First-principles data

| Crystal | Space group | System | Theory | Remark | DOS within ~0.2 eV of E$_{F}$ [states/eV per atom] |
|---|---|---|---|---|---|
| TiTa$_{2}$Ge$_{3}$Si$_{3}$ (001) | C2, No. 5 | slab thickness = 13.3 Å | LDA | - | 0.614 |
| VPd2Ag | P4/mmm | (110) surface, 5.9 Å film | PBEsol | - | 0.936 |
| LaPt$_{2}$Zn$_{2}$ (100) | I4/mmm, No. 139 | slab thickness = 8.0 Å | HISS | doubtful | 0.369 |
| CaMg$_{6}$Zn$_{6}$ (10$\bar{1}$1) | P6/mmm, No. 191 | slab thickness = 8.4 Å | HSE06 | doubtful | 0.326 |